Calculated properties

Q: What does LDA give for SnGe₄C (Cm)?
A: The density of electronic states g(E) within roughly 0.2 eV on either side of the Fermi level is 0.100 states/eV per atom.

Task: estimate the HSE06 result for a neutral copper vacancy (site 4 of 5) in Pt₄NiCu₁₁ (Fmmm) (32-atom cell, chemical potentials of the pure elements) (remark: doubtful: it includes the strain energy of another functional's geometry).
Answer: formation enthalpy 1.36 eV

Q: What does PBEsol give for a neutral arsenic vacancy (next to 1 Al and 3 Ga) in Ga₂AlNAs₂ (Cm) (36-atom cell, chemical potentials of the pure elements)?
A: The formation enthalpy is 2.66 eV.

Q: What does PBEsol give for a (100)-oriented surface of rutile-type chromium dioxide (11.0 Å thick film)?
A: The theoretical VBM–CBM gap is 0.00 eV.

Task: estimate the PBEsol result for the (010) surface of TaNb2Mo2Si10 (Fmmm) (8.0 Å film).
Answer: theoretical VBM–CBM gap 0.00 eV

Task: estimate the r2SCAN result for a (100)-oriented surface of Co₂Cu₅ (C2/m) (8.2 Å thick film).
Answer: density of electronic states g(E) within roughly 0.2 eV on either side of the Fermi level 0.539 states/eV per atom, spin polarisation near the Fermi level -45.80 % and max. atomic spin moment m_s 2.003 μ_B

Task: estimate the PBEsol result for strontium hexafluorogermanate (Immm).
Answer: cell volume per atom 18.6 Å³ per atom

Q: What does PBEsol give for the (110) surface of Nb2MoNi (P4/mmm) (9.1 Å film)?
A: The theoretical VBM–CBM gap is 0.00 eV.

Q: What does PET-MAD-S 1.6 (machine-learned potential) give for NaPdTl₂F₆ (I4/mmm)?
A: The ΔE_f is -2.02 eV per atom.

Q: What does HSE06 give for In substituting for Sc in Sc2Zr3N4 (P-3m1) (1 in 8)?
A: The substitutional energy is 5.82 eV.

Task: estimate the r2SCAN result for a (001) slab of Co₂PtNi₂ (~8 Å thick ({110} of the parent tetragonal lattice), outermost Co replaced by Fe).
Answer: theoretical VBM–CBM gap 0.00 eV

Task: estimate the SevenNet-l3i5 (machine-learned potential) result for FeCo₃ (P3̄m1).
Answer: modulus of rigidity (Hill average) 102.8 GPa, VRH Young's modulus 262.3 GPa, elastic stiffness c11 345.0 GPa, elastic stiffness c12 156.4 GPa, elastic stiffness c13 87.80 GPa and elastic stiffness c33 400.9 GPa

Task: estimate the PBEsol result for a (101)-oriented surface of Sr₅Mg₄Zn (P4/mmm) (4.0 Å thick film).
Answer: density of electronic states g(E) within roughly 0.2 eV on either side of the Fermi level 1.270 states/eV per atom

Q: What does PBEsol+DMFT give for a ruthenium dopant on a cobalt site in full-Heusler Co₂FeAl (x_Ru = 25%)?
A: The largest persistent d-electron local moment in the paramagnet is 2.565 μ_B and the instantaneous d-shell moment (maximum over sites) is 2.786 μ_B.

Task: estimate the vdW-DF-C09 result for Mn (Pm-3n).
Answer: density of electronic states g(E) within roughly 0.2 eV on either side of the Fermi level 1.669 states/eV per atom

Q: What does PET-MAD-S 1.6 (machine-learned potential) give for CuAuSn (F4̄3m) (remark: without LO-TO splitting)?
A: The highest-frequency Γ mode without LO–TO splitting is 179 cm^-1.